We ran r2SCAN meta-GGA on Ca₃Ag₂Au₉ (Immm) and found that its Ca 3d PDOS at EF (states/eV/Ca atom) is 0.21, its Ag 4d PDOS at EF (states/eV/Ag atom) is 0.035 and its Au 5d PDOS at EF (states/eV/Au atom) is 0.053.

We ran r2SCAN meta-GGA on NbBe3 (R-3m) and found that its unscreened free-electron (Drude) plasma energy is 3.26 eV, its minimum unscreened plasma energy over polarizations is 2.81 eV, its ħω of the lowest plasmon is 20.16 eV, its solar-weighted absorptance of an optically thick sample is 42 %, its VLT (10 nm film) is 22 % and its width of the hyperbolic region is 0.00 eV.

We ran r2SCAN meta-GGA on Tl2MgF8 (C2/m) and found that its Tl 6s electron count per atom (filled states) is 0.6, its band center ε_6s − E_VBM of occupied Tl states is -4.63 eV, its Tl 6p electron count per atom (filled states) is 0.5, its band center ε_6p − E_VBM of occupied Tl states is -2.51 eV, its F 2p electron count per atom (filled states) is 5.6 and its band center ε_2p − E_VBM of occupied F states is -1.46 eV.

When AgAuTe (C2/m) is calculated with r²SCAN+rVV10, the E_f is -0.06 eV atom⁻¹.

When ordered Ba₀.₅Ca₀.₅Se (R3m) is calculated with r²SCAN+rVV10, the E_f is -2.27 eV atom⁻¹.

We ran r²SCAN+rVV10 on RbPdHBr₆ (P1̄) and found that its Rb 4p electron count per atom (filled states) is 6.0, its band center ε_4p − E_VBM of occupied Rb states is -9.60 eV, its Pd 4d electron count per atom (filled states) is 8.5, its band center ε_4d − E_VBM of occupied Pd states is -3.67 eV, its H 1s electron count per atom (filled states) is 0.6 and its band center ε_1s − E_VBM of occupied H states is -6.00 eV.

We ran r2SCAN meta-GGA on MgAu₆In (I4/mmm) and found that its average Mg Bader charge is 1.65 e, its average Au Bader charge is -0.43 e and its average In Bader charge is 0.92 e.

When Ba5Dy8Zn4O21 (I4/m) is calculated with r2SCAN meta-GGA, the 16 component of the elastic stiffness tensor in Voigt notation is 6.4 GPa.

We ran r²SCAN+U on NaCaMn3Si5O14(OH) (P-1) and found that its dE_g/dP is -1.6 meV/GPa, its calculated V(dE_g/dV) is 0.17 eV, its calculated slope of the minimum direct gap vs. ln(V/V0) is 0.15 eV, its logarithmic volume derivative of the magnetic moment is 0.05 and its bulk modulus B is 104 GPa.

We ran r2SCAN meta-GGA on La7Co2In3 (Cmmm) and found that its NN La–Co separation is 2.57 angstrom, its minimum In–In interatomic distance is 3.46 angstrom and its NN La–In separation is 3.47 angstrom.

When Se2Br2 (P21/c) is calculated with r²SCAN+rVV10 shifted to the HSE06 gap, the static refractive index n(0) is 2.36, the high-frequency dielectric constant ε∞ is 5.57, the real part of the complex refractive index at 589 nm is 2.61, the long-wavelength birefringence is 0.437, the birefringence at a wavelength of 589 nm is 0.611 and the absorption threshold for vertical transitions at α = 1 μm⁻¹ is 2.79 eV.

We ran r2SCAN meta-GGA on ScCo₄In (P6₃mc) and found that its maximum ρλ over the transport axes is 18.8 ×10⁻¹⁶ Ω m² and its spin polarization of the current is 34 %.

When Yb₂Cu₂In (P4/mbm) is calculated with r2SCAN meta-GGA, the E_f is -0.36 eV atom⁻¹.

When CaCuAgGa2 (I-4m2) is calculated with r2SCAN meta-GGA, the CIELAB lightness L* is 86, the CIELAB a* (+ red, − green) is -2, the b* (CIELAB color) is 11 and the C*ab is 11.

We ran r2SCAN meta-GGA on Zr₂AuZn₃ (Fmmm) and found that its DOS(EF) (with SOC) is 0.53 per eV per atom.

When lithium fluorosulfate (LiSO₃F) (C2/m) is calculated with r²SCAN+rVV10, the B/G ratio is 1.88, the longitudinal elastic wave velocity (vl) is 3.69 km s⁻¹, the sound velocity vT (shear mode) is 2.06 km s⁻¹, the average sound velocity is 2.29 km s⁻¹, the T_Debye is 297 K and the κL,min is 0.82 W m⁻¹ K⁻¹.

When Pd₂Au₇ (P3̄1m) is calculated with r2SCAN meta-GGA, the unscreened free-electron (Drude) plasma energy is 7.43 eV, the plasmonic FOM (−Re ε/Im ε) at 633 nm is 0.75, the solar-weighted absorptance of an optically thick sample is 30 %, the VLT (10 nm film) is 34 %, the width of the hyperbolic region is 0.00 eV and the average interband ε₂ between 800 and 2500 nm is 17.

We ran r²SCAN+rVV10 on CsNaBi (P1̄) and found that its DOS effective mass md* of the conduction band is 0.35 m₀, its Nc at 300 K is 5.2e+18 cm⁻³, its splitting between the lowest and second-lowest conduction bands is 1.46 eV, its effective hole mass is 1.3 m₀, its m*_DOS,h is 2.6 m₀ and its 300 K effective density of valence-band states NV is 1e+20 cm⁻³.

We ran r2SCAN meta-GGA on Ta₄NbRu (Cmmm) and found that its Ta 5d electron count per atom (filled states) is 3.9, its occupied Ta 5d band centre relative to EF is -2.08 eV, its Nb 4d electron count per atom (filled states) is 4.5, its occupied Nb 4d band centre relative to EF is -1.78 eV, its Ru 4d electron count per atom (filled states) is 7.2 and its occupied Ru 4d band centre relative to EF is -2.87 eV.

When Ti₂Pt₉Ga (P4/mmm) is calculated with r2SCAN meta-GGA, the calculated energy gap is 0.00 eV.

We ran r2SCAN meta-GGA on Ta₂CuP (P2₁/m) and found that its ε2 at 3 eV excluding the intraband (Drude) term is 17 and its ε2 at 5 eV excluding the intraband (Drude) term is 11.

We ran r2SCAN meta-GGA on ordered Sr₀.₅Ca₀.₅CuGe (P3̄m1) and found that its CIELAB lightness L* is 84, its CIELAB a* (+ red, − green) is -7, its b* (CIELAB color) is 7 and its C*ab is 10.

When ZnMn₂SnO₆ (R3) is calculated with r²SCAN+U, the 11 component of the elastic stiffness tensor in Voigt notation is 309 GPa, the 12 component of the elastic stiffness tensor in Voigt notation is 150 GPa, the 13 component of the elastic stiffness tensor in Voigt notation is 109 GPa, the 33 component of the elastic stiffness tensor in Voigt notation is 233 GPa, the 44 component of the elastic stiffness tensor in Voigt notation is 48.9 GPa and the 14 component of the elastic stiffness tensor in Voigt notation is 13.5 GPa.

When Zr₂TaIn (P4/mmm) is calculated with r2SCAN meta-GGA, the incompressibility is 115 GPa.